Computed values

Rb5NaSOTe (P4mm) by DFT-HSE06 → calculated energy gap 2.1 eV
Mg3Ni4Pd2Sb3 (Imm2) by DFT-PBEsol → B_0 120 GPa
PTiV (P-62m, hexagonal) by DFT-r2SCAN → formation enthalpy -1.1 eV/atom
GaPt2SbZr2 (I-42d, tetragonal), under uniaxial strain of +2.4% in the [110] direction, other dimensions fixed by TM → calculated E_g^dir 0.876 eV
BaGaPt4 (F-43m, cubic) by PET-OMat-S (machine-learned potential) (remark: without LO-TO splitting) → highest Γ-point phonon frequency 184 cm^-1
iron monoaluminide (Imma, orthorhombic), +3% (001) biaxial strain, out-of-plane dimension fixed by DFT-HSE06 (remark: doubtful: it relaxed to a cell whose proportions differ from the given one's by over 8%; without LO-TO splitting) → highest Γ-point phonon frequency 339 cm^-1
AsAu2Ca2P (Cm, monoclinic) by HISS → average volume per atom 22 Å3/atom
LaLuO8Ta2 (C2, monoclinic) by DFT-r2SCAN → average volume per atom 13 Å3/atom